First-principles data

Within HSE, AgCu<sub>2</sub>AuSn<sub>2</sub> (space group No. 107) (+3.6% shear strain between [110] and [001]) is found to have an electronic density of states near the Fermi level (within about 0.2 eV) of 0.271 states/eV per atom, an E<sub>strain</sub> of 0.744 meV atom⁻¹ and a tangential stress of 0.385 GPa.
In<sub>2</sub>Al<sub>2</sub>NSb<sub>3</sub> (space group No. 38) was studied in HSE (remark: doubtful: the gap is so narrow that the bands may be inverted), where its reciprocal of the direction-averaged inverse hole effective mass equals 0.392 mₑ.
Within r²SCAN, Na<sub>2</sub>YCuI<sub>5</sub>Br (space group No. 1) is found to have a formation energy of -1.46 eV atom⁻¹.
Within HSE, CaRhNiSi<sub>2</sub> (space group No. 119) is found to have a cell volume per atom of 15.7 Å^3/atom.
Within GGA-PBEsol, NaNbS<sub>3</sub> (space group No. 148) is found to have a cell volume per atom of 22.1 Å^3/atom.
Within GGA-PBEsol, BaNi3Ag2 (space group P6/mmm) is found to have a lowest zone-centre optic mode frequency (negative when imaginary) of 22.68 cm^-1.
CaZnW<sub>2</sub>O<sub>8</sub> (space group No. 82) was studied in r²SCAN-L, where its computed energy gap equals 2.81 eV.
Sr<sub>3</sub>CaMg<sub>2</sub>Se<sub>6</sub> (space group No. 5) was studied in GGA-PBEsol, where its orientationally averaged electronic relative permittivity ε<sub>r</sub>,∞ equals 6.000 and its mean long-wavelength refractive index equals 2.449.
TiNb<sub>2</sub> (space group No. 139) was studied in AM05, where its electronic density of states near the Fermi level (within about 0.4 eV) equals 1.608 states/eV per atom.
Within rVV10, OsTlOCl<sub>4</sub> (space group No. 12) (remark: without LO-TO splitting) is found to have a highest phonon wavenumber at q = 0 (without LO–TO splitting) of 734 cm^-1.
LiAlSe₂O₈ (space group C2/m) was studied in r²SCAN, where its effective mass of electrons equals 0.58 mₑ.
rhombohedral NaRuF₆ (space group R3̄, rhombohedral) ((0001) in-plane biaxial strain of +1%, no out-of-plane cell relaxation) was studied in r²SCAN+rVV10, where its max. atomic spin moment m<sub>s</sub> equals 2.188 μB.